DFT results

Formula & Case & Theory & Remark & Onset of the O K-edge absorption (where the cross-section reaches 0.25 Mb) [eV] & Centroid of the O K-edge absorption (over 528 to 548 eV) [eV] & Peak energy of the O K-edge absorption (1st of 4 peaks) [eV] & Peak energy of the O K-edge absorption (2nd of 4 peaks) [eV] & Peak energy of the O K-edge absorption (3rd of 4 peaks) [eV] & Peak energy of the O K-edge absorption (4th of 4 peaks) [eV] \\
\hline
amorphous InGaZnO4 (cooled at 270 K/ps) & O atom (of a hydroxyl; neighbours Zn at 2.09 Å (which has 4 O), In at 2.18 Å (5 O), In at 2.23 Å (5 O); H at 1.027 Å; 1.03 Å from the defect) at interstitial H (charge +1; as a hydroxyl; nearest metals In at 2.4 Å, In at 2.6 Å, Zn at 2.8 Å, Zn at 2.8 Å and Ga at 2.8 Å), 1 eV broadening, energy scale calibrated to ZnO's measured peak & LAK with a full core hole on r2SCAN geometries & such values missed their lab check; a learned potential made the glass & 532.89 & 539.53 & 533.8 & 535.0 & 540.5 & 546.2 \\